At the optPBE-vdW level, Nb8NiPt3 (space group C2/m) shows a calculated band-gap energy of 0.00 eV.

According to HSE06, orthorhombic Pd12PtCuVTa (space group Immm) has a formation energy from the elements of -0.34 eV per atom.

According to OFR2, Au substituting for Mg (site 2 of 2) in clinopyroxene MgGeO3 (space group C2/c) (25% Au) has a total spin moment m_s of the cell of 0.999 μ_B and a maximum site-projected spin moment of 0.507 μ_B.

At the PET-MAD-S 1.6 (machine-learned potential) level, Ca2Ag2Al3Ga3 (space group C2) shows a S-wave velocity of the polycrystalline material of 2.711 km s⁻¹ and a Debye temperature from elastic constants of 331.1 K.

At the HSE06 level, neutral H at an interstitial site in monoclinic TaCoBaO5 (space group C2/c) (calculated in a cell of 32 atoms) shows a calculated maximum bandgap in the neighbourhood of the Fermi energy of 2.276 eV, a calculated energy of the lowest unoccupied state relative to the highest occupied state of 2.276 eV, a total spin moment m_s of the cell of 15 μ_B and a maximum site-projected spin moment of 2.999 μ_B.

At the SevenNet-l3i5 (machine-learned potential) level, tetragonal Sr4CaCdN2Bi2 (space group P4/mmm) shows an arithmetic mean of the Voigt and Reuss shear moduli of 24.81 GPa, a modulus of elasticity (Hill average) of 62.97 GPa, a stiffness matrix element C11 of 73.68 GPa, a stiffness matrix element C12 of 19.37 GPa, a stiffness matrix element C13 of 34.26 GPa and a stiffness matrix element C33 of 94.06 GPa.

According to r2SCAN, rhombohedral Cu3NiCo (11-20) (space group R3m) (t_film = 5.0 Å) has a total magnetic moment per atom of 0.50 μB/atom.

At the HSE06 level, a neutral vacant N site (site 8 of 8) in monoclinic In3Sc2Y3N8 (space group Cm) (pure-element reservoirs, 32-atom supercell) (remark: doubtful: it includes the strain energy of another functional's geometry) shows a formation energy of 2.72 eV.

At the HSE06 level, a neutral La-on-Ag antisite (16-fold site) in LaAg5 (space group F-43m) (24-atom cell, La-rich) (remark: doubtful: it includes the strain energy of another functional's geometry) shows a formation energy of 0.73 eV.

At the HSE06 level, tetragonal InLi2SbSe4 (100) (space group I-4m2) (t_film = 8.4 Å) shows a calculated band-gap energy of 0.42 eV.

At the r2SCAN level, kesterite Cu2ZnSiS4 (space group I-4) shows a directionally averaged hole effective mass (harmonic mean) of 1.020 m_e.

According to r2SCAN+rVV10, monoclinic ordered WTe0.75S1.25 (space group Pm) (remark: doubtful: it includes the strain energy of another functional's geometry) has a formation energy from the elements of -0.56 eV per atom.